First-principles data

1. (001)-oriented AlIr₂Si surface (space group I4/mmm, No. 139): DFT-r2SCAN γ_surf 1.6 J m-2
2. Sn₆NiEr₂ (space group Amm2, No. 38): DFT-r2SCAN theoretical density 8.40 g/cm3, ΔE vs. competing phases 27 meV atom⁻¹, total DOS at the Fermi energy 0.22 per eV per atom
3. (0001)-oriented Cd₂Hg₂Np surface (space group R3̄m, No. 166): RPBE DFT (RPBE) adsorption energy for H* 0.26 eV, *CO adsorption energy ΔE from RPBE -0.69 eV, H adsorption energy minus CO adsorption energy (RPBE) 0.94 eV
4. PtPd₂Sc₃Sm₃ (space group P6̄2m, No. 189), H interstitial defect (Hᵢ): BEEF-vdW (remark: 4f moments left out) binding energy (BE) of one additional H atom 0.59 eV, effective volume of one added hydrogen atom 1.5 Å3, Δμ_tot of the cell upon incorporation of a single H atom 0.00 μ_B
5. (110)-oriented InIrLa₃ surface (space group Pm3̄m, No. 221): DFT-PBE γ_surf 0.5 J m-2
6. AlGe₆VO₁₆ (space group Pmmm, No. 47): r²SCAN+rVV10 net magnetization 0.0 Bohr magnetons per atom
7. ScCu2 (space group I4/mmm), (103) surface: DFT-r2SCAN γ_surf 1.8 J m-2
8. (101̄1)-oriented Bi₄K₃Te₈ surface (space group R3̄m, No. 166): DFT-r2SCAN γ_surf 0.3 J m-2
9. ThRhSbN (space group P4/nmm): DFT-r2SCAN formation energy from the elements -1.3 eV atom⁻¹
10. orthorhombic USrO₄: DFT-HSE06 calculated bandgap energy 4.0 eV
11. Lu3Si5 on Si, doped to 3 × 10²⁰ cm⁻³: DFT-PBEsol Fermi-level penetration into the slab's own bands 0.017 eV
12. Ni₂Co₂Si₈H (space group P4mm, No. 99), spin polarisation off: DFT-r2SCAN calculated bandgap energy 0.0 eV
13. FeN (space group P6₃mc, No. 186): DFT-r2SCAN formation energy from the elements -0.1 eV atom⁻¹
14. Pb₂Li₅Cl₁₃ (space group P1̄, No. 2), gap: HSE06, wavelength: 589, thickness: 500: HSE06 (with r²SCAN's spin-orbit coupling added) calculated E_gap with SO coupling 2.41 eV, calculated direct–fundamental bandgap difference ΔEg with spin-orbit coupling (SOC) 0.02 eV
15. (210)-oriented RhNdSi surface (space group P2₁3, No. 198): RPBE DFT (RPBE) adsorption energy for N* -0.80 eV
16. ScGaAl2O6 (space group R-3), ion: Cu, by: interstitial, directions: 1: r²SCAN (on a learned potential's structures, which DFT didn't relax again where its forces were small, with any size correction from that potential's own relaxations) diffusion barrier for interstitial Cu 1.80 eV
17. Ni₄TbSi (space group Cmmm, No. 65): DFT-r2SCAN cell volume per atom 13 Å^3/atom
18. Ac₂BrF₅ (space group P3̄, No. 147): DFT-r2SCAN rigidity modulus 18 GPa, Young's modulus of elasticity 46 GPa
19. SnGaZr (space group Cmmm, No. 65): DFT-r2SCAN theoretical density 7.52 g/cm3, ΔE vs. competing phases 58 meV atom⁻¹, cohesive energy per atom 4.40 eV atom⁻¹, total DOS at the Fermi energy 0.28 per eV per atom
20. AlInSiSe₄ (space group I222, No. 23): DFT-HSE06 formation energy from the elements -0.7 eV atom⁻¹
21. Rh₂YEr (space group Fm3̄m, No. 225): DFT-r2SCAN (remark: 4f moments left out) net magnetization 0.0 Bohr magnetons per atom
22. Si(001) + 1 Cl + 2 F − 1 Si (structure 230415): PBEsol energy relative to the initial configuration -0.74 eV
23. SrMo2N3 (space group Cmmm): r²SCAN+rVV10 (remark: the magnetic order is undecided) max. atomic moment 0.30 μ_B, magnetisation μ0M 0.00 T, magnitude of the spin polarisation of the Fermi-level density of states 0.0 %, energy advantage of parallel spin alignment over the best alternative arrangement -4 meV per magnetic atom
24. (101̄2)-oriented PtAcP surface (space group P6₃/mmc, No. 194): DFT-r2SCAN γ_surf 0.9 J m-2